First-principles data

Calculations on Mg2YSbO6 (R3) with HSE yield a formation energy of -2.6 eV per atom.
Calculations on Mn7Ge (Fm-3m) with MS2 (remark: doubtful: it includes the strain energy of another functional's geometry) yield a formation energy of 0.3 eV per atom.
With MACE-MPA-0 (machine-learned potential), we obtain for Fe3Co4Pt3 (P3m1) a formation energy of 0.0 eV per atom.
With r²SCAN, we obtain for Cu2GaAlSe4 (Ama2) a formation energy of -0.6 eV per atom.
Calculations on Mo3Nb7 (C2/m) with HSE yield a formation energy of -0.1 eV per atom.
With PET-OMAD-S (machine-learned potential), we obtain for PbCd2SnSe4 (C2) a formation energy of -0.5 eV per atom.
Calculations on Cs2AuCuTe2 (C2/m) with HSE yield a formation energy of -0.8 eV per atom.
With GGA-PBEsol, we obtain for HfV2N3 (P21/m) a formation energy of -1.4 eV per atom.
Calculations on Pb7Se6Te (C2/m) with PET-OMat-S (machine-learned potential) yield a formation energy of -0.5 eV per atom.
Calculations on CdHfPd2 (Fm-3m) with GGA-PBEsol yield a formation energy of -0.6 eV per atom.
Calculations on CsNa2VSe4 (I-42m) with HSE yield a formation energy of -1.1 eV per atom.
With mBEEF, we obtain for SnIn2GeP4 (Fmm2) (remark: doubtful: it includes the strain energy of another functional's geometry) a formation energy of 0.0 eV per atom.
With r²SCAN, we obtain for Cu2CdHfSe4 (Ama2) a formation energy of -0.7 eV per atom.
With LDA, we obtain for ScAsS (P4/nmm) (remark: doubtful: it includes the strain energy of another functional's geometry) a formation energy of -1.5 eV per atom.
Calculations on TaTcIrAl (P-43m) with LAK yield a formation energy of -0.9 eV per atom.
With HSE, we obtain for Sc2SbSe (R-3m) (remark: doubtful: it includes the strain energy of another functional's geometry) a formation energy of -1.4 eV per atom.
With rMS-RPBEl, we obtain for Mg2ZnO3 (P-3m1) a formation energy of -2.1 eV per atom.
Calculations on KHCO3 (P-1) with SCAN (remark: doubtful: it includes the strain energy of another functional's geometry) yield a formation energy of -1.7 eV per atom.
With rev-vdW-DF2, we obtain for Ga4TeS3 (C2/m) (P1 order with 50% unlike pairs) a formation energy of -0.6 eV per atom.
Calculations on TaW3S4Te4 (Pm) with rev-vdW-DF2 yield a formation energy of -0.5 eV per atom.
With HSE, we obtain for KSbSeTe (R3m) a formation energy of -0.6 eV per atom.
With LAK, we obtain for V3Pt (Pm-3m) (remark: doubtful: it includes the strain energy of another functional's geometry) a formation energy of -0.3 eV per atom.
Calculations on InAlSbAs (Pmm2) with HSE (remark: doubtful: it includes the strain energy of another functional's geometry) yield a formation energy of -0.3 eV per atom.
With GGA-PBEsol, we obtain for Pt2ZnGe2 (P-3m1) a formation energy of -0.4 eV per atom.
With HSE, we obtain for MnPt5Co6 (Cmmm) (remark: doubtful: it includes the strain energy of another functional's geometry) a formation energy of -0.4 eV per atom.
With rVV10, we obtain for C17H10N5O8Se4 (P-1) a formation energy of -0.1 eV per atom.
With SOGGA, we obtain for BaRhF6 (R-3m) (remark: doubtful: it includes the strain energy of another functional's geometry) a formation energy of -2.5 eV per atom.
With GGA-PBEsol, we obtain for LaY2ScP4 (Imma) (Imma order with 46% unlike pairs) a formation energy of -1.6 eV per atom.
With r²SCAN, we obtain for Ag2Al2S3Te (C2) a formation energy of -0.8 eV per atom.
Calculations on P2S2Te (I4/mmm) with RPA@r²SCAN yield a formation energy of 0.4 eV per atom.
Calculations on Ti2CoPtSi2 (R3m) with LAK (remark: doubtful: it includes the strain energy of another functional's geometry) yield a formation energy of -0.4 eV per atom.
Calculations on BaPt3Cu2 (P6/mmm) with mBEEF (remark: doubtful: it includes the strain energy of another functional's geometry) yield a formation energy of -0.6 eV per atom.